| crystal | space group | case | theory | remark | result | experimental value |
|---|---|---|---|---|---|---|
| PdIr7Si4 | #121 | - | HSE06 | - | C33 521.3 GPa; C44 35.52 GPa; Poisson's ratio (Hill) 0.378; longitudinal sound speed in the polycrystalline material 4.960 km s⁻¹; aggregate shear-wave velocity V_S 2.199 km s⁻¹; Debye temperature Θ_D from the average sound velocity 302.2 K | - |
| SrCa2Si | #123 | in the SrCa2Ga lattice | HSE06 | - | calculated energy band gap 0.00 eV | - |
| LaScNi2Al2 | #164 | - | PBEsol | - | lowest Γ-point phonon frequency excluding acoustic modes (imaginary reported as negative) 71.32 cm⁻¹ | - |
| YZrB4 | #71 | - | vdW-DF-cx | - | density of electronic states g(E) within roughly 0.2 eV on either side of the Fermi level 0.219 states/eV per atom | - |
| TaNb6In | #200 | - | SOGGA11 | - | lowest Γ-point phonon frequency excluding acoustic modes (imaginary reported as negative) 73.00 cm⁻¹ | - |
| MgTlBiCl6 | #149 | biaxial ε_∥ = +2.4%, (11-20) plane | r²SCAN | - | static relative permittivity 10.9 | - |
| BaAu2Ga2 | #139 | +2.25% uniaxial deformation along [001], cell otherwise fixed | HSE06 | - | calculated energy band gap 0.00 eV | - |
| RhCu2Al | #216 | - | HSE06 | - | density of electronic states g(E) within roughly 0.2 eV on either side of the Fermi level 0.331 states/eV per atom; Fermi-surface average of v_F 8.267 10⁵ m/s; C11 157.0 GPa; C12 170.7 GPa; C44 98.74 GPa | - |
| Cu2AlBSe4 | I-4 | - | HSE06 | - | calculated E_g (direct) 2.653 eV | - |
| CaSnO3 | #74 | - | PBEsol | - | heat of formation -2.31 eV/atom | - |
| K2Cd2SnTe4 | C2/m | - | mTASK | doubtful | harmonic mean of the directional hole effective masses 0.666 mₑ | - |
| Rh2CuAl3 | #156 | - | PET-MAD-S 1.6 (machine-learned potential) | - | G_VRH 69.38 GPa; E_VRH 177.6 GPa; C11 213.8 GPa; C12 77.41 GPa; C13 88.34 GPa; C33 291.3 GPa | - |
| CsHgBiBr3Cl3 | #1 | - | r2SCAN+D4 | - | calculated energy band gap 3.13 eV | - |
| Na2LiTl2Br5 | #12 | - | r²SCAN | - | mean atomic volume 29.9 Å³ per atom | - |
| AgMnO2 | #12 | biaxial ε_∥ = +2%, (100) plane | PBEsol+DMFT | not the ground state | largest paramagnetic-state d-shell local moment at long times 3.907 μ_B; max. instantaneous d moment 3.984 μ_B | - |
| YCo2Zn | R3m | - | HSE06 | doubtful | mean atomic volume 17.9 Å³ per atom | - |
| Mg3Cd5C4 | #215 | - | PBEsol | - | maximum zone-centre phonon frequency ω_max of the modelled cell 459.9 cm⁻¹ | - |
| Zr4Sc2C3 | #12 | - | r²SCAN | - | ρ_calc 5.211 g/cc; nearest-neighbor distance averaged over all atoms 2.290 Å; unit-cell edge length a 5.774 Å; b lattice parameter 10.01 Å; unit-cell parameter c 5.742 Å; β angle of the conventional unit cell 109.5 deg | - |
| Sb4Te4Se3S | P1 | - | PBEsol | - | aggregate shear-wave velocity V_S 1.368 km s⁻¹; Debye temperature Θ_D from the average sound velocity 147.8 K | - |
| Cu3PSSe3 | #8 | - | PBEsol | - | G_VRH 30.81 GPa; E_VRH 81.93 GPa; Poisson's ratio (Hill) 0.330; longitudinal sound speed in the polycrystalline material 4.774 km s⁻¹; aggregate shear-wave velocity V_S 2.406 km s⁻¹; Debye temperature Θ_D from the average sound velocity 300.3 K | - |
| TaSi2CGe2 | Imm2 | - | HSE06 | - | calculated energy band gap 0.00 eV | - |
| hexagonal ZrO | - | +1.6% uniaxial deformation along [1-100], cell otherwise fixed | PBEsol | - | lowest Γ-point phonon frequency excluding acoustic modes (imaginary reported as negative) 187.2 cm⁻¹ | - |
| LaCo2Ga2B | #123 | +1.12% shear, axes [100] and [001] | r²SCAN | - | density of electronic states g(E) within roughly 0.2 eV on either side of the Fermi level 0.406 states/eV per atom; spin polarization ratio near the Fermi energy 41.31 %; maximum site-projected spin moment 0.916 μ_B; energy relative to the unstrained structure 0.524 meV/atom; τ 0.992 GPa | - |
| cubic perovskite SrFeO3 | - | - | PBEsol | - | density of electronic states g(E) within roughly 0.2 eV on either side of the Fermi level 0.220 states/eV per atom; spin polarization ratio near the Fermi energy -30.81 %; maximum site-projected spin moment 2.713 μ_B | ordered moment = 2.7 μB (perovskite, for Fe, 77 K, helical spin structure) |
| Sn3Ge2Si | #156 | - | HSE06 | doubtful: it includes the strain energy of another functional's geometry | heat of formation 0.07 eV/atom | - |
| Cd5S4Te | #156 | - | GW (G0W0 from r2SCAN) | - | calculated E_g (direct) 0.639 eV | CdS0.8Te0.2 (alloy, wurtzite, P63mc): optical gap = 2.0 eV (film, direct allowed transition, optical transmission) |
| Lu4Pd3PtP4 | Fmm2 | - | SevenNet-0 (machine-learned potential) | - | maximum zone-centre phonon frequency ω_max of the modelled cell 322.1 cm⁻¹; mixing enthalpy with respect to P-6m2 LuPtP and P-6m2 LuPdP -2.755 meV/atom | - |
| SnSi3Ge4 | #156 | pressure: 1.5 GPa | HSE06 | - | mean atomic volume 22.7 Å³ per atom | - |
| Sr2AgSn | C2 | - | MACE-MPA-0 (machine-learned potential) | doubtful: it relaxed to a cell whose proportions differ from the given one's by over 8% | mean atomic volume 34.3 Å³ per atom | - |
| Cs2Au2TeSe5 | #5 | - | DD-RSH-CAM+SOC | - | calculated energy band gap 2.13 eV | - |
| Ti2N2O | #139 | - | PET-MAD-S 1.6 (machine-learned potential) | - | C44 29.10 GPa; Poisson's ratio (Hill) 0.374 | - |
| As4Se3 | #166 | pressure: 1.5 GPa | LDA | without LO-TO splitting | highest optical phonon frequency at Γ 262 cm⁻¹ | - |